Computed values

a Sn monomer on W(110) was studied in r2SCAN+rVV10, where its distance to the nearest W atom (at its lowest site) equals 2.75 Å, its height above the clean surface's outermost atom (at its lowest site) equals 2.20 Å, its Bader charge (at its lowest site) equals -0.05 e and its magnitude of its Hirshfeld spin moment (at its lowest site) equals 0.00 μB.
An O atom (neighbours In at 2.05 Å (which has 5 O), In at 2.09 Å (5 O), In at 2.18 Å (5 O); 2.56 Å from the defect) at an O vacancy holding one H (charge +1; as H on metal; the missing O was bonded to 3 In and 1 Ga; nearest metals Ga at 1.8 Å, In at 2.2 Å, In at 2.5 Å, In at 2.8 Å and In at 3.6 Å) in a-In–Ga–Zn–O with cation ratio In:Ga:Zn = 10:1:1 was studied in HSE06 on r2SCAN geometries (remark: such values missed their lab check; a learned potential made the glass; the structure isn't a minimum in HSE06), where its quadrupole coupling C_Q of ¹⁷O equals 5.98 MHz and its field-gradient asymmetry η equals 0.80.
Within r2SCAN+rVV10, the band of the scissor of CH2 bonded to two C (mixed with the bend of CH bonded to two C and Ir; C-C stretch of CH bonded to two C and Ir; 5 modes per cell) at the reacting site after the step O-H* + Ir(EtCp)(cod) → O-Ir(cod)* + EtCpH (cod = 1,5-cyclooctadiene) on (101)-oriented alpha-cristobalite SiO$_{2}$ with 4.9 Q3 Si-OH surface sites per nm² (1.6 nm² supercell) (remark: the product may have lower forms) is found to have a share of the named motion in the band of 67 %.
An O atom (bonded to 1 In and 3 Zn; 3.40 Å from the defect) at an O vacancy (charge +2; the missing O was bonded to 2 In and 2 Zn; nearest metals Zn at 2.2 Å, Zn at 2.7 Å, In at 2.8 Å, In at 3.0 Å and Zn at 3.1 Å) in amorphous In-Zn oxide (In:Zn = 1:2) was studied in r²SCAN (remark: not checked against measurements; a learned potential made the glass; without the cell's charged background, about 0.2 eV higher per unit of positive charge; with the core hole its sign may differ), where its initial-state O 1s binding-energy shift (relative to its element's mean in the defect-free film) equals 0.22 eV and its initial-state O 1s binding-energy shift (relative to the same atom without the defect) equals 0.16 eV.